Calculated properties

When Cu$_{2}$LiPS$_{4}$ (Pmn2$_{1}$) is calculated with r2SCAN meta-GGA, the modulus of rigidity (G) is 15 GPa and the Young's modulus is 37 GPa.
We ran r2SCAN meta-GGA on Na6Pt2O (Fm-3m) and found that its modulus of rigidity (G) is 13 GPa and its Young's modulus is 33 GPa.
When CoReTa$_{2}$ (Fm-3m) is calculated with r2SCAN meta-GGA, the modulus of rigidity (G) is 114 GPa and the Young's modulus is 297 GPa.
We ran DFT (PBEsol) on Ba$_{12}$Ir$_{8}$KO$_{48}$Sr$_{3}$Ta$_{8}$ (F-43m) and found that its modulus of rigidity (G) is 90 GPa and its Young's modulus is 234 GPa.
We ran r2SCAN meta-GGA on TbFeAl₂ (Cmcm) and found that its modulus of rigidity (G) is 49 GPa and its Young's modulus is 124 GPa.
When Ag$_{2}$S$_{3}$Si (Cmc2$_{1}$) is calculated with r²SCAN+rVV10, the modulus of rigidity (G) is 14 GPa and the Young's modulus is 38 GPa.
When KTa3MoSi8N16 (P-6m2) is calculated with r2SCAN meta-GGA, the modulus of rigidity (G) is 55 GPa and the Young's modulus is 138 GPa.
We ran r2SCAN meta-GGA on N$_{5}$YZr$_{2}$ (P4/mmm) and found that its modulus of rigidity (G) is 70 GPa and its Young's modulus is 185 GPa.
We ran r²SCAN+rVV10 on H$_{2}$K$_{2}$TeZn (Pmmn) and found that its modulus of rigidity (G) is 9 GPa and its Young's modulus is 23 GPa.
We ran r2SCAN meta-GGA on As$_{27}$Ga$_{11}$Mg$_{8}$Sn$_{8}$ (I-4) and found that its modulus of rigidity (G) is 30 GPa and its Young's modulus is 77 GPa.
We ran r²SCAN+rVV10 on KNaMgSnSe₄ (P422, tetragonal) and found that its modulus of rigidity (G) is 15 GPa and its Young's modulus is 39 GPa.
We ran r²SCAN+rVV10 on Sb$_{2}$Sr$_{10}$Te$_{7}$ (I-4m2) and found that its modulus of rigidity (G) is 22 GPa and its Young's modulus is 55 GPa.
We ran r²SCAN+rVV10 on CdIn$_{2}$S$_{4}$ (Fd-3m) and found that its modulus of rigidity (G) is 24 GPa and its Young's modulus is 65 GPa.
We ran r2SCAN meta-GGA on Al$_{2}$Cd$_{3}$O$_{12}$Si$_{3}$ garnet and found that its modulus of rigidity (G) is 93 GPa and its Young's modulus is 238 GPa.
We ran r²SCAN+rVV10 on LiNbF6 (R-3) and found that its modulus of rigidity (G) is 23 GPa and its Young's modulus is 51 GPa.
We ran r²SCAN+U on orthorhombic perovskite O$_{3}$ScV and found that its modulus of rigidity (G) is 82 GPa and its Young's modulus is 217 GPa.
We ran r²SCAN+rVV10 on AuBaC$_{6}$ (Immm) and found that its modulus of rigidity (G) is 60 GPa and its Young's modulus is 145 GPa.
When HfNb$_{2}$O$_{6}$ (P4$_{2}$/mnm) is calculated with r2SCAN meta-GGA, the modulus of rigidity (G) is 98 GPa and the Young's modulus is 258 GPa.
When Ca$_{2}$O$_{5}$W (P2$_{1}$/c) is calculated with r2SCAN meta-GGA, the modulus of rigidity (G) is 63 GPa and the Young's modulus is 161 GPa.
When Cu$_{23}$O$_{12}$ (P-1) is calculated with r2SCAN meta-GGA, the modulus of rigidity (G) is 6 GPa and the Young's modulus is 19 GPa.
We ran r2SCAN meta-GGA on IrO$_{3}$ (R-3c) and found that its modulus of rigidity (G) is 102 GPa and its Young's modulus is 244 GPa.
When Er$_{4}$Mg$_{3}$Si$_{2}$ (P2/m) is calculated with r2SCAN meta-GGA, the modulus of rigidity (G) is 34 GPa and the Young's modulus is 85 GPa.
We ran r2SCAN meta-GGA on NiGe (Cmcm) and found that its modulus of rigidity (G) is 43 GPa and its Young's modulus is 119 GPa.
We ran r²SCAN+rVV10 on CuInZrSe2S (Cmcm) and found that its modulus of rigidity (G) is 32 GPa and its Young's modulus is 77 GPa.
When Cl$_{2}$Cs$_{2}$PdRb$_{2}$Te$_{2}$ (Cmmm) is calculated with r²SCAN+rVV10, the modulus of rigidity (G) is 8 GPa and the Young's modulus is 22 GPa.
We ran DFT (PBEsol) on Ba$_{2}$Na$_{6}$SrTe$_{6}$ (R-3) and found that its modulus of rigidity (G) is 14 GPa and its Young's modulus is 35 GPa.
When GdMg$_{2}$Mo$_{6}$NaO$_{16}$ (P3m1) is calculated with r²SCAN+U, the modulus of rigidity (G) is 70 GPa and the Young's modulus is 185 GPa.
We ran r²SCAN+rVV10 on Bi$_{8}$PbTe$_{24}$Y$_{7}$ (R3m) and found that its modulus of rigidity (G) is 15 GPa and its Young's modulus is 37 GPa.
When Ag2PbAl2Sn3S8 (P21) is calculated with r²SCAN+rVV10, the modulus of rigidity (G) is 18 GPa and the Young's modulus is 46 GPa.
We ran r2SCAN meta-GGA on N$_{5}$Ti$_{2}$W$_{3}$ (Amm2) and found that its modulus of rigidity (G) is 253 GPa and its Young's modulus is 617 GPa.
We ran r2SCAN meta-GGA on AlAuPd$_{2}$ (P4/mmm) and found that its modulus of rigidity (G) is 50 GPa and its Young's modulus is 136 GPa.
When CaAgTlIn (Pmma) is calculated with r2SCAN meta-GGA, the modulus of rigidity (G) is 22 GPa and the Young's modulus is 58 GPa.